First-principles data

Calculations on Ca3AlAs3 (space group Cmce) with r²SCAN yield a calculated direct band gap of 1.33 eV.